DFT results

| Compound | Space group | Theory | Result |
|---|---|---|---|
| titanium tetrafluoride | P-1, no. 2 | r²SCAN+rVV10 | V/N 12.8 Å^3/atom |
| BaPbBr2F2 | P4mm | r²SCAN shifted to the HSE06 gap + spin-orbit coupling | static refractive index n(0) 2.01; clamped-ion dielectric permittivity ε(∞) 4.04; refractive index n (λ = 589 nm) 2.08; optical birefringence (λ → ∞) 0.073; Δn at 589 nm 0.088; Abbe's number 19 |